First-principles data

When the gas-phase reaction HfCpCl3 + Si(NH2)4 → Hf(NHSi(NH2)3)Cl3 + CpH (second reactant: a molecular model of an amino group; surface modeled: silicon nitride) is calculated with r²SCAN-D4//ωB97X-D3(BJ) (remark: not checked against measurements; the pair has a much lower bound form, so the molecule may stay on the site instead; the new group bends back onto the metal, which a surface may not allow), the reaction enthalpy at 298 K is 11.8 kJ/mol.
We ran PBE0-D3(BJ) on the gas-phase reaction Zr(iBu)(NMe2)3 → ZrH(NMe2)3 + Me2C=CH2 (remark: not checked against measurements) and found that its reaction enthalpy at 298 K is 108.2 kJ/mol and its reaction entropy at 298 K and 1 bar is 170 J/(mol K).
We ran ωB97M(2)//PBE0-D3(BJ) on the gas-phase reaction SiCl3OCH(CH2N(CH3)2)(CH3) → CH3N(CH3)CH2CHCH2 + SiCl3OH (remark: not checked against measurements) and found that its reaction enthalpy at 298 K is 79.6 kJ/mol.
When the gas-phase reaction between MoO$_2$I$_2$ and NH$_3$ yielding the addition product MoO(NH$_2$)(OH)I$_2$ is calculated with r²SCAN-D4//ωB97X-D3(BJ) (remark: not checked against measurements), the reaction enthalpy at 298 K is 17.6 kJ/mol.
When the bimolecular gas-phase exchange TaI$_5$ + BH$_3$ → TaHI$_4$ + BH$_2$I is calculated with CCSD(T)//ωB97X-D3(BJ) (remark: not checked against measurements), the reaction enthalpy at 298 K is 26.2 kJ/mol.
When the gas-phase reaction HfH4 + H2S → HfH3(SH) + H2 is calculated with ωB97M(2)//PBE0-D3(BJ) (remark: not checked against measurements), the reaction enthalpy at 298 K is -145.5 kJ/mol.
When the gas-phase ligand exchange AlF3 + SiH2Cl2 → AlClF2 + SiH2ClF is calculated with PW6B95-D3(BJ)//ωB97X-D3(BJ) (remark: not checked against measurements), the reaction enthalpy at 298 K is -21.0 kJ/mol.
When the gas-phase reaction TaF5 + H2S → TaF4(SH) + HF is calculated with CCSD(T)//PBE0-D3(BJ) (remark: not checked against measurements), the reaction enthalpy at 298 K is 67.6 kJ/mol.
We ran PBE0-D3(BJ) on the gas-phase reaction GaH2(OH) → GaH + H2O (remark: not checked against measurements) and found that its reaction enthalpy at 298 K is 125.8 kJ/mol and its reaction entropy at 298 K and 1 bar is 126 J/(mol K).
When the bimolecular gas-phase exchange AlF$_3$ + SiCl$_4$ → AlClF$_2$ + SiCl$_3$F is calculated with CCSD(T)//ωB97X-D3(BJ) (remark: not checked against measurements), the reaction enthalpy at 298 K is -28.8 kJ/mol.
When the gas-phase reaction GaMe2Cl + NH3 → GaMeCl(NH2) + CH4 is calculated with ωB97M-V//PBE0-D3(BJ) (remark: not checked against measurements), the reaction enthalpy at 298 K is -51.0 kJ/mol, the Gibbs energy of reaction at 298 K and 1 bar is -49 kJ/mol, the Gibbs energy of reaction at 500 K and 1 bar is -48 kJ/mol and the Gibbs energy of reaction at 700 K and 1 bar is -48 kJ/mol.
When the gas-phase reaction CoCl2 + H2 → CoHCl + HCl is calculated with PBE0-D3(BJ) (remark: not checked against measurements), the reaction enthalpy at 298 K is 142.1 kJ/mol and the reaction entropy at 298 K and 1 bar is 28 J/(mol K).
We ran rev-vdW-DF2//PBE0-D3(BJ) on the gas-phase reaction Si(CH3)3(OH) → Si(CH3)2(O) + CH4 (remark: not checked against measurements) and found that its reaction enthalpy at 298 K is 140.6 kJ/mol.
We ran PBE0-D3(BJ)//ωB97X-D3(BJ) on the bimolecular gas-phase exchange MoCl$_5$ + Si$_2$H$_6$ → MoHCl$_4$ + SiH$_3$SiH$_2$Cl (remark: not checked against measurements) and found that its reaction enthalpy at 298 K is -27.8 kJ/mol.
We ran r²SCAN-D4//PBE0-D3(BJ) on the gas-phase reaction RuOF2 → RuOF + F (remark: not checked against measurements; a ground state's spin is unsure) and found that its reaction enthalpy at 298 K is 445.0 kJ/mol.
When the gas-phase reaction Al(CH3)Br2 → AlBr2 + CH3 is calculated with ωB97M-V//PBE0-D3(BJ) (remark: not checked against measurements), the reaction enthalpy at 298 K is 350.7 kJ/mol.
We ran PBE0-D3(BJ)//ωB97X-D3(BJ) on the gas-phase protolysis RuCp2 + N2H4 → Ru(NH2NH)Cp + CpH (remark: the same calculation in ωB97M-V missed its lab check on transition metals' reaction enthalpies) and found that its reaction enthalpy at 298 K is 232.1 kJ/mol.
We ran PBE0-D3(BJ) on the gas-phase reaction SnH3(OtBu) → SnH2 + tBuOH (remark: not checked against measurements) and found that its reaction enthalpy at 298 K is 90.7 kJ/mol and its reaction entropy at 298 K and 1 bar is 153 J/(mol K).
We ran ωB97M-V//ωB97X-D3(BJ) on the gas-phase protolysis Ni(acac)2 + HCl → Ni(acac)Cl + Hacac (Hacac: acetylacetone (enol), acac: acetylacetonate) (remark: this method missed its lab check on transition metals' reaction enthalpies; a ground state's spin is unsure) and found that its reaction enthalpy at 298 K is 27.4 kJ/mol, its Gibbs energy of reaction at 100 °C and 1 bar is 10.4 kJ/mol, its Gibbs energy of reaction at 200 °C and 1 bar is 5.7 kJ/mol, its Gibbs energy of reaction at 300 °C and 1 bar is 1.1 kJ/mol and its Gibbs energy of reaction at 400 °C and 1 bar is -3.3 kJ/mol.
We ran r²SCAN-D4//PBE0-D3(BJ) on the gas-phase reaction Rh(tfac)3 + H2 → RhH(tfac)2 + Htfac (tfac: trifluoroacetylacetonato) (remark: not checked against measurements) and found that its reaction enthalpy at 298 K is 88.5 kJ/mol.
We ran rev-vdW-DF2//PBE0-D3(BJ) on the gas-phase reaction AlCl2F → AlClF + Cl (remark: not checked against measurements) and found that its reaction enthalpy at 298 K is 461.4 kJ/mol.
We ran r²SCAN-D4//ωB97X-D3(BJ) on the gas-phase reaction Si(CH3)2(N(CH3)2)2 + SiF(OSiH3)3 → SiF(CH3)2(N(CH3)2) + Si(OSiH3)3(N(CH3)2) (second reactant: a molecular model of a fluoride; surface modeled: silica) (remark: not checked against measurements) and found that its reaction enthalpy at 298 K is -16.2 kJ/mol.
When the gas-phase reaction SiHCl3 + H2O → SiHCl2(OH) + HCl is calculated with ωB97M(2)//PBE0-D3(BJ), the reaction enthalpy at 298 K is -18.8 kJ/mol.
We ran PBE0-D3(BJ)//ωB97X-D3(BJ) on the gas-phase reaction WCl5 + Si(OH)(OSiH3)3 → W(OSi(OSiH3)3)Cl4 + HCl (second reactant: a molecular model of a lone silanol; surface modeled: silica) (remark: not checked against measurements; strong spin-orbit coupling is left out) and found that its reaction enthalpy at 298 K is -48.0 kJ/mol.
When the gas-phase reaction CH3NH2 → CH2NH + H2 is calculated with ωB97M(2)//PBE0-D3(BJ) (remark: not checked against measurements), the reaction enthalpy at 298 K is 115.3 kJ/mol.
When the gas-phase abstraction Ru(PhEt)(chd) + CH3 → Ru(cyclo[CH2CHCHCHCHCH])(PhEt) + CH4 (PhEt: ethylbenzene, chd: 1,3-cyclohexadiene) is calculated with ωB97M-V//ωB97X-D3(BJ) (remark: this method missed its lab check on transition metals' reaction enthalpies), the reaction enthalpy at 298 K is -84.0 kJ/mol, the Gibbs energy of reaction at 100 °C and 1 bar is -85.2 kJ/mol, the Gibbs energy of reaction at 200 °C and 1 bar is -85.4 kJ/mol, the Gibbs energy of reaction at 300 °C and 1 bar is -85.4 kJ/mol and the Gibbs energy of reaction at 400 °C and 1 bar is -85.4 kJ/mol.
When the gas-phase reaction SiI2 → SiI + I is calculated with ωB97M-V//PBE0-D3(BJ), the reaction enthalpy at 298 K is 265.2 kJ/mol.
When the gas-phase reaction GaH2(OiPr) → GaH3 + Me2CO is calculated with r²SCAN-D4//PBE0-D3(BJ) (remark: not checked against measurements), the reaction enthalpy at 298 K is 115.9 kJ/mol.
When the gas-phase reaction WO2Cl2 → WOCl2 + O is calculated with ωB97M-V//PBE0-D3(BJ) (remark: not checked against measurements; unsure, as CCSD(T) disagrees; a ground state's spin is unsure), the reaction enthalpy at 298 K is 654.8 kJ/mol.
We ran CCSD(T)//ωB97X-D3(BJ) on the bimolecular gas-phase exchange NbF$_5$ + Al(CH$_3$)$_3$ → Nb(CH$_3$)F$_4$ + Al(CH$_3$)$_2$F (remark: not checked against measurements) and found that its reaction enthalpy at 298 K is -49.1 kJ/mol.
We ran CCSD(T)//PBE0-D3(BJ) on the gas-phase reaction Be(OtBu)2 → Be(OH)(OtBu) + Me2C=CH2 (remark: not checked against measurements) and found that its reaction enthalpy at 298 K is 56.8 kJ/mol.
We ran ωB97M-V//PBE0-D3(BJ) on the gas-phase reaction Mg(OMe)2 + H2O → Mg(OH)(OMe) + MeOH (remark: not checked against measurements) and found that its reaction enthalpy at 298 K is -0.9 kJ/mol, its Gibbs energy of reaction at 298 K and 1 bar is -12 kJ/mol, its Gibbs energy of reaction at 500 K and 1 bar is -21 kJ/mol and its Gibbs energy of reaction at 700 K and 1 bar is -31 kJ/mol.